First-principles data

1. Mo1 Rh1 (P21/m, monoclinic): r²SCAN average Mo-site bond length (12 nearest neighbors) 2.735 Å
2. Al4 Mo3 Nb1 (Pm, monoclinic): r²SCAN average Mo-site bond length (12 nearest neighbors) 2.812 Å